First-principles data

scalar-relativistic PBE0 run on an isolated pair of neutral C and Re atoms, lowest electronic state found, classical scattering by the repulsive part of the potential, by centre-of-mass energy (remark: not checked against measurements) finished: elastic momentum-transfer cross section Qm at 100 eV = 2.58 Å², elastic momentum-transfer cross section Qm at 300 eV = 1.58 Å², elastic momentum-transfer cross section Qm at 1000 eV = 0.794 Å², elastic momentum-transfer cross section Qm at 3000 eV = 0.372 Å²
LAK on r²SCAN geometries run on In-Ga-Zn oxide (amorphous, 1:1:2 metal atomic ratio), H atom (neighbours Zn at 1.75 Å (which has 3 O), In at 1.90 Å (4 O); nearest O at 2.97 and 2.99 Å) at an O vacancy holding one H (charge +1; as H on metal; the missing O was bonded to 2 In and 2 Zn; nearest metals Zn at 1.9 Å, In at 2.1 Å, In at 2.5 Å, Zn at 3.0 Å and Ga at 3.4 Å) (remark: such values missed their lab check, which had only other elements; a learned potential made the glass) finished: nuclear quadrupole coupling constant C_Q of ²H = 0.048 MHz, quadrupole asymmetry parameter η = 0.54
scalar-relativistic r²SCAN run on an isolated pair of neutral Mn and Fe atoms, lowest electronic state found, the interaction energy over the bare nuclei's repulsion (remark: not checked against measurements) finished: screening function of the repulsive pair potential at 0.5 Å = 0.0582, screening function of the repulsive pair potential at 0.6 Å = 0.0351, screening function of the repulsive pair potential at 0.7 Å = 0.0220, screening function of the repulsive pair potential at 0.8 Å = 0.0142, screening function of the repulsive pair potential at 0.9 Å = 0.00917, screening function of the repulsive pair potential at 1 Å = 0.00579
HSE06 on r²SCAN geometries run on In-Ga-Zn oxide (amorphous, 3:1:2 metal atomic ratio), O atom (bonded to 1 In, 1 Ga and 1 Zn; 3.79 Å from the defect) at interstitial H (charge -1; as a hydroxyl; nearest metals Zn at 2.3 Å, Zn at 2.5 Å, In at 2.8 Å, In at 2.8 Å and Zn at 2.9 Å) (remark: such values missed their lab check; a learned potential made the glass; it may ionize in a larger cell; metals trap two of the electrons, and in HSE06 such forms are almost never as stable as charge +1) finished: C_Q(¹⁷O) = -5.18 MHz
harmonic transition-state theory on r²SCAN+rVV10//rev-vdW-DF2 run on cleavage of adsorbed SiI₂OCH(CH₂N(CH₃)₂)(CH₃) into surface-bound 1-dimethylamino-2-propoxide and SiI₂ on the nickel-terminated (100) face of delta-Ni₂Si (axes chosen so that b < a < c), dmap: 1-dimethylamino-2-propoxide (remark: the same calculation in rev-vdW-DF2 missed its lab check on barriers; a bond is so stretched that an adsorbate may be little more than its pieces; a lower path, on which other bonds change too, may exist) finished: log10 kb (s⁻¹ per site, unit coverages) at 300 °C = 2.0
B3LYP-D4/C-PCM with no outer waters run on aqueous species RuO₃(OH)₂²⁻, trigonal bipyramidal, triplet finished: O–H bond length of the H with the most positive partial charge = 0.969 angstrom, E_ZPE = 89.5 kJ/mol, CN_Ru = 5
r²SCAN ΔSCF on r²SCAN+rVV10 geometries run on TiN(111) with a complete O monolayer at the would-be N positions and 1/3 ML of H bound to O, N atom (in F2N; bonded to 2 F, and to Ti of the surface) of reacted NF3 (split into F2N (on Ti) and F (on Ti)), coverage = 1.08/nm2 (remark: its lab check passed, but had no case like this; an idealized termination; other products may be lower) finished: EB(N 1s) (EF = 0, calibrated to one experimental line) = 400.76 eV, nitrogen 1s core-electron binding energy shift (ΔCEBE) from the same level in the substrate = 3.54 eV, initial-state contribution to the N 1s core-level shift relative to the substrate peak = 3.16 eV, relaxation contribution to the N 1s chemical shift with respect to the substrate peak = 0.38 eV
harmonic transition-state theory on r²SCAN+rVV10//rev-vdW-DF2 run on Al(N(CH₃)₂)* decomposition to Al* and N(CH₃)₂* on aluminum-terminated Al₃Ta(110) (remark: the same calculation in rev-vdW-DF2 missed its lab check on barriers) finished: log10(kf/s⁻¹) at 200 °C = 8.8, log10(kf/s⁻¹) at 300 °C = 9.7, log10(kf/s⁻¹) at 400 °C = 10.3, log10 kb (s⁻¹ per site, unit coverages) at 300 °C = 6.3
rev-vdW-DF2 run on atomic P adlayer on Rh(111), slab cell with a surface area of 1.01 nm² (remark: the surface itself rearranges; lies above a mixture of thinner and denser layers in rev-vdW-DF2) finished: E_f per adsorbate at 17.9 nm⁻² (average, referenced to PH₃(g) and H₂(g)) = -0.87 eV
r²SCAN+rVV10 run on a free-standing (112) film of 8 cation layers cut from tetragonal (P42/nmc) ZrO2, indexed on a 3.6 × 3.6 × 5.2 Å cell, with 1 × (3 O replaced by 2 N) on each face per 37 Å² cell (remark: the same calculation in HSE06 missed its lab check; it may have no barrier to the lower form; only metastable; the k-mesh can miss a band edge) finished: ionization energy (IE) from the bulk VBM to the higher of the two faces' vacuum levels = 6.13 eV, bulk-referenced IP of the surface with the lower vacuum energy = 5.94 eV
r²SCAN+rVV10 run on amorphous Al₂O₃ with 7.2 F atoms/nm², C atom (bonded to 3 H and N; one of 6 alike) of intact adsorbed SiH(NMe2)3, coverage = 0.90/nm2 (remark: one small patch, and a learned potential made the glass; the surface is metastable, as it has a lower form) finished: minimum bond distance r_min(C–H) = 1.09 angstrom, longest C-H bond distance = 1.10 angstrom, bonded C–N distance = 1.46 angstrom, height along the surface normal, measured from the adsorbate-free slab's topmost heavy atom = 1.0 angstrom
r²SCAN+rVV10 run on hydroxylated (101) face of α-cristobalite SiO₂ with 4.9 OH nm⁻² present as single silanols, band of the torsion of CH3 bonded to N (3 modes per cell) at the reacting site before the step O-Hf(C5H5)(NMe2)2* → O-HfH(C5H5)(NMe2)* + MeN=CH2 (earlier: HfCp(NMe2)3 binds at O-H and loses NMe2 as HNMe2), 1.6 nm² per periodic cell (remark: such values missed their lab check in r2SCAN+rVV10; less sure, as it couples to atoms that were held) finished: intensity-weighted average harmonic wavenumber = 321 1/cm, harmonic frequency with H replaced by D = 280 1/cm
HSE06 on r²SCAN geometries run on a-InGaO (In:Ga = 1:1), O atom (bonded to 1 In and 2 Ga; 1.89 Å from the defect) at interstitial H (charge +1; as a hydroxyl; nearest metals In at 2.7 Å, In at 2.7 Å, Ga at 2.8 Å, In at 2.8 Å and In at 2.9 Å) (remark: such values missed their lab check; a learned potential made the glass; includes a lasting rearrangement of the glass) finished: C_Q(¹⁷O) = 4.91 MHz
rev-vdW-DF2//r²SCAN+rVV10 run on dimerized Si(100)-(2×1) surface saturated with one H atom per dimer atom, reaction Si-H* + Ru(dmpd)2 → Si-Ru(dmpd)* + Hdmpd (with further changes of bonds; Ru(dmpd)2 = bis(2,4-dimethylpentadienyl)ruthenium), in-plane cell area 1.18 nm² (remark: not checked against measurements; other bonds change too) finished: E(separated products) − E(separated reactants) = -0.10 eV, by-product desorption energy = 0.39 eV
DFT-LDA run on polar Pca2₁ Hf₀.₅Zr₀.₅O₂ with cation-site fractions of 12.5% Al and 12.5% Nb, mechanically free, single Hf₁₂Zr₁₂Al₄Nb₄O₆₄ SQS, monodomain, long axis as 1, polarization as 3, sign of P taken from the fluorite reference (remark: not checked against measurements; functionals disagree widely) finished: d33,f piezo coefficient of a clamped thin film (c-axis direction) = -4.25 pm/V
r²SCAN run on Na atom dissolved interstitially in amorphous W₄N, initially placed in the largest voids and relaxed, averaged over sites (remark: this method missed its lab check; a learned potential made the glass; the glass settled further at some sites; single hops understate the barrier to diffusion) finished: minimum migration energy for one hop = 2.43 eV, E_sol at the saddle point of the easiest hop, referenced to bulk Na = 5.06 eV
transition-state theory on HSE06-D3(BJ)//r²SCAN+rVV10 run on amorphous AlOF, ligand transfer F* + AlCl(CH3)2 → Cl* + AlF(CH3)2, which hands Cl to a top Al atom (originally bonded to 4 F and 2 O), 1.39 nm² slab cell (remark: r2SCAN+rVV10 missed its lab check on barriers; a higher saddle may lie on the way; a lower path may exist; one site of one small amorphous model; the barrier may be largely the molecule's release from another site; the products lie above the transition state; the starting site has a lower form) finished: log10 k (k in s⁻¹) at 150 °C, starting from the adsorbed state = -8.5, log10 k (k in s⁻¹) at 250 °C, starting from the adsorbed state = -4.5, log10 k (k in s⁻¹) at 350 °C, starting from the adsorbed state = -1.9
DFT-LDA run on antipolar orthorhombic (Pbca) HfO2 with Sm on 18.8% of the cation sites and compensating vacancies on 4.69% of the O sites, stress-free, one quasi-random Hf26Sm6O61 cell (remark: not checked against measurements; the polar phase is strongly distorted; a more distorted form of the stress-free antipolar phase is lower) finished: total energy relative to the ferroelectric orthorhombic phase (Pca21) = 5.8 meV per formula unit
r²SCAN+rVV10 on rescaled rev-vdW-DF2 geometries run on diffusion of subsurface N toward the Ir(111) surface, θ_N = 1.7 nm⁻², IS: lowest subsurface minimum at depth ≤ 2.15 Å, FS: lowest on-surface minimum finished: overall energy barrier without zero-point correction = 0.13 eV
DD-PBE0 on HSE06 geometries run on 2H-AlN, Nᵢ center, charge -2, spin 1/2, about Cs symmetry, nucleus: N with 4 Al at 1.82 to 1.97 Å, 2.46 Å from the atom with the most spin (remark: this charge is never the stable one) finished: ¹⁴N isotropic hyperfine coupling constant = 16.7 MHz, ¹⁴N anisotropic hyperfine constant b (A∥ = a + 2b) = 2.96 MHz, ¹⁴N nuclear quadrupole coupling constant = -0.74 MHz, Voronoi atomic spin population ρ = 0.057 electrons
r²SCAN run on amorphous In₂O₃, O atom (bonded to 3 In; 3.55 Å from the defect) at interstitial H (charge -1; as H on metal; nearest metals In at 2.0 Å, In at 2.0 Å, In at 2.6 Å, In at 2.8 Å and In at 3.4 Å) (remark: not checked against measurements; a learned potential made the glass; usually not the lowest form at this charge; without the cell's charged background, about 0.2 eV higher per unit of positive charge; with the core hole its sign may differ) finished: ΔEB(O 1s, initial state) with respect to the pristine-film O average = -0.08 eV, defect-induced initial-state shift in the O 1s binding energy of the same atom = -0.22 eV
HSE06 on r²SCAN+rVV10 geometries run on polar orthorhombic (Pca2_1) HfO₂, W on 12.5% of cation sites, compensating cation vacancies on 6.25% of cation sites, stress-free, one SQS (Hf₂₆W₄O₆₄), homogeneous switching, polar layers become spacers and spacers become polar finished: calculated bandgap (at the transition state) = 4.3 eV
r²SCAN run on amorphous InGaZnO₄, O atom (bonded to 1 In, 2 Ga and 1 Zn; 3.20 Å from the defect) at an O vacancy holding one H (charge -1; as H on metal; the missing O was bonded to 1 In, 1 Ga and 2 Zn; nearest metals Zn at 1.9 Å, Zn at 2.1 Å, In at 2.7 Å, Ga at 2.7 Å and Zn at 3.1 Å) (remark: such values missed their lab check; a learned potential made the glass; metals trap two of the electrons, and in HSE06 such forms are almost never as stable as charge +1) finished: C_Q(¹⁷O) = -3.14 MHz, quadrupole asymmetry parameter η = 0.54
HSE06 on r²SCAN+rVV10 geometries run on an antiparallel bilayer of PtS2 in AbC AcB stacking, at -2% biaxial strain, sites lettered from the bottom, anions in capitals (remark: not checked against measurements) finished: calculated bandgap = 2.1 eV
PBEsol + Landauer transport run on the (323) twin boundary in C11b MoSi2 (remark: the same calculation in r2SCAN missed its lab check on pure metals' clean boundaries; sensitive to the cell, as the crystal has few channels) finished: specific resistance (resistance × area) = 16.4 fΩ m², average electron reflection coefficient = 69.0 %, Landauer–Büttiker conductance per unit area = 0.04207 ×10¹⁵ S/m²
optB88-vdW//rev-vdW-DF2 run on platinum (111) surface with adsorbed Al(CH₃), slab cell with a surface area of 1.29 nm² (remark: not checked against measurements) finished: average formation energy per adsorbate at a coverage of 0.8 nm⁻², relative to bulk Al and gas-phase CH₄ and H₂ = -2.12 eV, average formation energy per adsorbate at a coverage of 3.1 nm⁻², relative to bulk Al and gas-phase CH₄ and H₂ = -2.07 eV, average formation energy per adsorbate at a coverage of 4.7 nm⁻², relative to bulk Al and gas-phase CH₄ and H₂ = -2.03 eV, average formation energy per adsorbate at a coverage of 6.2 nm⁻², relative to bulk Al and gas-phase CH₄ and H₂ = -1.98 eV, average formation energy per adsorbate at a coverage of 7.8 nm⁻², relative to bulk Al and gas-phase CH₄ and H₂ = -1.82 eV, average formation energy per adsorbate at a coverage of 8.6 nm⁻², relative to bulk Al and gas-phase CH₄ and H₂ = -1.71 eV
r²SCAN+rVV10//rev-vdW-DF2 run on Ir(CH₂CHCH₂)(CO)₂(a) → Ir(CO)₂(a) + CH₂CHCH₂(a), IrAl(110), Al/Ir termination (remark: the same calculation in rev-vdW-DF2 missed its lab check) finished: activation energy (Ea) relative to the adsorbed reactant state = 1.05 eV
r²SCAN+rVV10//rev-vdW-DF2 run on elementary step N(CH₃)₂* + O* → CH₃NCH₂* + OH* on W(110) (remark: not checked against measurements) finished: reaction energy E_rxn, non-interacting separate adsorbates = 0.25 eV
RPBE//rev-vdW-DF2 run on SiH₄ + Cl → SiH₃ + HCl reaction with all species adsorbed on Ni/Si-terminated NiSi(111) (remark: not checked against measurements) finished: reaction energy E_rxn, non-interacting separate adsorbates = 0.62 eV
rev-vdW-DF2//r²SCAN+rVV10 run on unpassivated Ru(0001) surface, reaction B2H6 → H* + B2H5* (dissociative adsorption), in-plane supercell area 1.01 nm² (remark: not checked against measurements; other bonds change too) finished: product energy referenced to the separated reactants = -3.22 eV
r²SCAN+rVV10 with HSE06 band edges run on 2H-MoSe₂, Sn_Mo center finished: donor level (+/0) above Ev = 0.12 eV, donor level (+/0) below Ec = 1.27 eV, acceptor level (0/-) above Ev = 0.55 eV, acceptor level (0/-) below Ec = 0.84 eV, double acceptor level (-/2-) above Ev = 0.95 eV, double acceptor level (-/2-) below Ec = 0.45 eV
rev-vdW-DF2//r²SCAN+rVV10 run on H-covered Si(001)-2×1, strained by +1.5% in its plane, neutral C atom on Si's site, 2.44 nm² cell (remark: r2SCAN+rVV10 missed its lab check) finished: energy of the atom in the sixth layer relative to the ninth layer = -0.03 eV